r2SCAN gives the (31-1) surface plane of IrIn [C2/m, monoclinic] a γ_surf of 1.45 J m⁻².
r2SCAN gives the (01-12) surface plane of Co3Sn2 [R-3m, rhombohedral] a γ_surf of 1.09 J m⁻².
r2SCAN predicts that the (11-20) surface of LuFe4B [P6/mmm] has a γ_surf of 2.37 J m⁻².
r2SCAN gives the (111) surface plane of YNbN2 [Pnma, orthorhombic] a γ_surf of 1.72 J m⁻².
r²SCAN+rVV10 predicts that the (302) surface plane of CaRh2O4 [Pnma, orthorhombic] has a γ_surf of 2.12 J m⁻².
r²SCAN+rVV10 predicts that the (130) surface plane of Hf3CuO [Cmcm, orthorhombic] has a γ_surf of 2.05 J m⁻².
r²SCAN+rVV10 predicts that the (21-30) surface of Pt2BiSb [P-6m2] has a γ_surf of 0.94 J m⁻².
r2SCAN predicts that the (11-20) surface of YMgAu [P-62m] has a γ_surf of 1.11 J m⁻².